According to r2SCAN+rVV10 with HSE06 band edges, I$\bar{4}$2d AgGaTe$_2$(110) with a F$\bar{4}$3m AlSb(110) overlayer (remark: not checked against measurements) has a valence offset (film less substrate) of 0.13 eV and a conduction offset (film less substrate) of 0.62 eV.

According to r2SCAN+rVV10, R$\bar{3}$m RbErS$_2$(10$\bar{1}$4)/Fm$\bar{3}$m MgS(100) has a work of separation of 0.47 J/m², a shortest distance across of 2.57 Å and an interface dipole of -0.44 eV.

At the r2SCAN+rVV10 level, P6$_3$/mmc BN(0001)/R3m GeTe(11$\bar{2}$0) shows a work of separation of 0.29 J/m², a shortest distance across of 3.57 Å and an interface dipole of -0.25 eV.

At the r2SCAN+rVV10 with HSE06 band edges level, a Cu$_3$Au(111) contact to monolayer GeS (remark: this method failed a lab check: a barrier's change between two contacts, against spectra) shows an electron barrier of 1.013 eV and a hole barrier of 1.386 eV.

According to r2SCAN+rVV10, P$\bar{3}$m1 Sc$_2$C(01$\bar{1}$1)/F$\bar{4}$3m TbNiSb(110) has a shortest distance across of 1.94 Å and an interface dipole of -0.39 eV.

According to r2SCAN with HSE06 band edges, TiAl$_3$/AlGaN$_2$(10$\bar{1}$0) (remark: this method failed its lab check) has an electron barrier of 0.99 eV and a hole barrier of 3.20 eV.

At the r2SCAN level, a film of crystalline Sc$_3$Zr on amorphous HfO$_2$, interfacial oxygen 4.5 nm⁻² (remark: a learned potential made the glass) shows a work function of the parted electrode of 3.288 eV and a unrelaxed work of separation of 4.183 J/m².

According to r2SCAN+rVV10, a Cd(0001) contact to monolayer WSSe (S side down) has a unrelaxed work of separation of 0.435 J/m², a spacing of 3.212 Å, a work function of the contact of 3.862 eV and a change of vacuum level on adding the sheet of -0.255 eV.

At the HSE06 + SOC level, Al0.375Ga0.625As/In0.125Ga0.875As on GaAs(110) shows an electron barrier from the first layer into the second of -0.418 eV, a hole barrier from the first layer into the second of -0.286 eV, a calculated first layer's gap of 1.811 eV and a calculated second layer's gap of 1.108 eV.

According to r2SCAN+rVV10, Fm$\bar{3}$m ZrN(100)/C2/c Pd$_5$B$_2$(11$\bar{1}$) has a work of separation of 2.50 J/m², a shortest distance across of 2.15 Å and a contact potential of -2.73 eV.

At the HSE06 + SOC level, the ZnTe$_{0.9375}$S$_{0.0625}$/InSb$_{0.3125}$P$_{0.6875}$ heterojunction, pseudomorphic on InAs(110) shows a hole barrier from the first layer into the second of -0.270 eV and a calculated first layer's gap of 1.855 eV.

At the r2SCAN+rVV10 level, C2/m BaBiO$_3$(001)/Fm$\bar{3}$m Rb$_2$Te(111) shows a work of separation of 0.75 J/m², a shortest distance across of 2.73 Å and an interface dipole of 0.64 eV.